DFT results

LAK on r2SCAN geometries gives an O atom (bonded to 3 In at 2.04 to 2.10 Å) (the lower in coupling of 2 such) in amorphous indium gallium zinc oxide with an atomic ratio of In:Ga:Zn = 10:1:1 (melt-quench model no. 4, without defects) (remark: such values missed their lab check; a learned potential made the glass) a quadrupole coupling C_Q of ¹⁷O of 4.15 MHz.

r2SCAN-D4/SMD//B3LYP-D4 with no outer waters and a literature proton hydration energy gives the aqueous half-reaction [Cu(C2F3O2)(H2O)5]⁺ + e⁻ ⇌ [Cu(C2F3O2)(H2O)3] + 2 H2O (ligand, in any protonation state: trifluoroacetate) (remark: the same calculation in ωB97M-V/SMD missed its lab check; the method's mean absolute error on like measurements is 0.26 V) a standard reduction potential vs SHE of 0.13 V.

PBEsol + dilute-defect thermodynamics predicts that the point defect Al_Ni in AlNi in Pm-3m (remark: not checked against measurements) has an effective formation energy at low temperature (stoichiometric crystal) of 2.06 eV.

TASK on r2SCAN geometries gives InAs (space group F-43m) doped with 5.6×10²⁰ cm⁻³ Cd occupying 3.12% of the In sublattice (periodic doping, neutral charge state, lattice vectors held at pristine r2SCAN+rVV10 values, SOC off) (remark: the same calculation in HSE06 missed its lab check) a rise of the absorption edge (undoped host with as many holes in rigid bands) of 0.365 eV, an optical effective mass (undoped host with as many holes in rigid bands) of 0.460 m_e and a unscreened plasma energy (undoped host with as many holes in rigid bands) of 1.29 eV.

ωB97M-V//ωB97X-D3(BJ) gives gaseous In(nBu) (name: butylindium) (remark: not checked against measurements) an adiabatic ionization energy of 6.86 eV.

r2SCAN on r2SCAN+rVV10 geometries predicts that a C atom (bonded to H, C and N; one of 2 alike) of intact adsorbed 1,3-dimethylimidazol-2-ylidene on dried non-crystalline SiO2 with strained, surface-exposed Si and free OH at an areal density of 1.4 nm⁻² (surface coverage 0.69 nm⁻²) (remark: one small patch, and a learned potential made the glass; the surface is metastable, as it has a lower form) has a Bader charge of C (ground state) of 0.39 e, a Bader charge of C (with the core hole, counting its charge) of -0.76 e and an adsorbate's gain of Bader electrons with the core hole (which overstates the charge transfer) of 0.12.

ωB97X-D3(BJ) predicts that the reactant complex of the gas-phase ligand exchange MoOCl3 + AlH(CH3)2 → MoH(O)Cl2 + Al(CH3)2Cl (doublet) has a Al-Cl distance (bond that the reaction forms) of 3.91 Å and a Al-Cl Mayer bond order (bond that the reaction forms) of 0.00.

optB88-vdW//r2SCAN+rVV10 gives bis(cyclopentadienyl)dihydridomolybdenum adsorbed on a full inhibitor layer of (dimethylamino)trimethylsilane (bound by SiMe3(NMe2) → SiC5H14N* + ½ H2; 2.0 per nm²), less one molecule per cell, on bare W(110) (1.48 nm² cell) (remark: not checked against measurements) a molecular adsorption energy (negative if bound) of -3.75 eV.

r2SCAN+rVV10 predicts that a lone aluminum (Al) atom on free-standing pristine monolayer h-BN, lattice stretched 4% in both in-plane directions (transition state for permeation through the layer) has a distance from the sheet's mid-plane of 1.15 Å, a Bader charge of Al of 1.98 e, a Hirshfeld moment of Al of 0.36 μB, a net spin moment of 1 μB, a shortest Al-N distance of 1.88 Å and a shortest Al-B distance of 2.07 Å.

DFT-r2SCAN gives MoSi2 in I4/mmm (C11b structure, in tension along [111], other stresses relaxed) a distance between the Si-Si neighbours that the load stretches most (at 0% tensile strain) of 2.628 Å, a distance between the Si-Si neighbours that the load stretches most (at 1% tensile strain) of 2.651 Å, a distance between the Si-Si neighbours that the load stretches most (at 2.5% tensile strain) of 2.688 Å, a distance between the Si-Si neighbours that the load stretches most (at 5% tensile strain) of 2.751 Å, a distance between the Si-Si neighbours that the load stretches most (at 7.5% tensile strain) of 2.813 Å and a distance between the Si-Si neighbours that the load stretches most (at 10% tensile strain) of 2.877 Å.

r2SCAN-D4//ωB97X-D3(BJ) gives the dissociation of gaseous VO into V and O atoms (remark: not checked against measurements; a ground state's spin is unsure) a bond dissociation energy at 0 K of 7.12 eV.

DFT-HSE06 gives interstitial Li in monoclinic HfO2 in P21/c (in its lowest form at each charge) (remark: not checked against measurements) a relaxation volume (charge +1, Fermi level at the valence band top) of 2.6 Å³, a relaxation volume (charge +1, Fermi level at the conduction band bottom) of 2.6 Å³, a slope of the formation energy with tensile biaxial strain in the (001) plane (charge +1, Fermi level at the valence band top) of -27 meV/% and a slope of the formation energy with tensile strain under uniaxial stress along [100] (charge +1, Fermi level at the valence band top) of -4 meV/%.

harmonic transition-state theory on rev-vdW-DF2 predicts that Ti(CH3CH(CH3)O)4 → Ti(CH3CH(CH3)O)3 + CH3CH(CH3)O (all species adsorbed, Al3Ti(110), Al termination) (remark: this method missed its lab check on barriers) has a log10 of the forward rate constant in s⁻¹ (200 °C) of 5.6, a log10 of the forward rate constant in s⁻¹ (300 °C) of 7.0, a log10 of the forward rate constant in s⁻¹ (400 °C) of 8.0, a log10 of the backward rate constant in s⁻¹ (300 °C, per site at unit coverages) of 5.6 and a log10 of the reaction probability per collision from the gas (300 °C) of 0.0.

DFT-PBEsol predicts that wurtzite GaN with Gd on 8.33% of the cation sites ((0001) film at +3% biaxial strain, one quasi-random Ga44Gd4N48 cell, single domain) (remark: not checked against measurements) has a piezoelectric constant e33 of 1.48 C/m², a piezoelectric constant e31 of -0.23 C/m², a piezoelectric constant e15 of -0.13 C/m² and a piezoelectric constant e31,f of a clamped film of -0.70 C/m².

DFT-HSE06 predicts that the point defect Ta_Si in beta-Si3N4 (lowest-energy structure taken separately for each charge) (remark: not checked against measurements) has a transition level above valence band (+1/0) of 3.08 eV, a pressure coefficient of the transition level's height above the valence band (+1/0) of 8 meV/GPa and a pressure coefficient of the transition level's depth below the conduction band (+1/0) of 6 meV/GPa.

optB88-vdW//rev-vdW-DF2 gives Al(C2H5)3 adsorbed on Al-terminated θ-CuAl2(001) precovered with 2.2 acac per nm² (1.83 nm² cell, acac: acetylacetonate) (remark: the same calculation in rev-vdW-DF2 missed its lab check on clean surfaces; the surface itself rearranges; the layer rearranges into a higher form than its reference, and a lower one may exist; the layer has a lower arrangement that the search missed; the clean surface's cell may differ in width; it binds differently on the clean surface) a change in adsorption energy from the clean surface (positive if weaker) of 0.15 eV.

ωB97M-V//ωB97X-D3(BJ) predicts that gaseous FeCp(SiH3)(CO) (name: carbonyl(cyclopentadienyl)(silyl)iron) (remark: not checked against measurements) has a vertical ionization energy of 7.82 eV, a vertical electron affinity of 1.20 eV, an adiabatic electron affinity of 1.52 eV and an anion vertical detachment energy of 1.74 eV.

DFT-r2SCAN gives the Al_Si–C_i center in 4H-SiC (polytype 4H, total charge Q = -1, local symmetry Cs) a bond length C-C (at the defect) of 1.347 Å and a net spin moment of 0 μB.

CCSD(T)//ωB97X-D3(BJ) gives the silylation channel of the gas-phase SiH3N(CH3)2 + SiH2Cl2 reaction leading to CH3N(CH3)SiH2SiHCl2 + H2 (remark: not checked against measurements) a reaction enthalpy at 298 K of 11.7 kJ/mol.

HSE06-D3//r2SCAN+rVV10 gives the AlCl3 adsorption complex on OH-covered amorphous Al2O3, with 7.2 OH groups/nm² (intact molecule, surface coverage 0.90 nm^-2) (remark: not checked against measurements; one small patch, and a learned potential made the glass; counts from the monomer, though the vapour can be largely dimers; the surface is metastable, as it has a lower form; a bond of the surface opens) an adsorption energy (negative if bound) of -2.86 eV.

rev-vdW-DF2 gives MeOH adsorbed on bare θ-TaN(0001), ending in Ta (coverage 1.12 per nm², intact) (remark: the same calculation in r2SCAN+rVV10 missed its lab check; the surface is metastable, as it has a lower form; at best metastable, as a reacted form is lower in r2SCAN+rVV10) an adsorption energy (negative if bound) of -0.98 eV.

HSE06 on r2SCAN geometries gives a Zn atom (bonded to 4 O; 3.78 Å from the defect) at an O vacancy holding two H (charge 0; as two H on metals; the missing O was bonded to 2 In and 1 Zn; nearest metals In at 2.1 Å, In at 2.1 Å, Zn at 2.2 Å, In at 3.2 Å and Zn at 3.2 Å) in amorphous indium gallium zinc oxide with an atomic ratio of In:Ga:Zn = 5:1:3 (remark: such values missed their lab check; a learned potential made the glass; the sign means little, as η is near 1) a quadrupole coupling C_Q of ⁶⁷Zn of 14.7 MHz.

rev-vdW-DF2//r2SCAN+rVV10 gives the reaction Cl* + H* → HCl(g) (recombinative desorption) at neighbouring atoms of two dimers in one row (Si-Cl and Si-H) on otherwise clean Si(001)-2×1 with one P atom as the first atom's dimer partner (slab model with a 2.36 nm² lateral cell) (remark: not checked against measurements) a reaction energy (to the separated products) of 2.74 eV.

ωB97M-V//r2SCAN+rVV10 gives acetic acid adsorbed on amorphous InGaZnO4 with 6.9 OH per nm² (intact molecule, surface coverage 0.86 nm^-2) (remark: not checked against measurements; one small patch, and a learned potential made the glass; the surface is metastable, as it has a lower form) an adsorption energy (negative if bound) of -1.30 eV.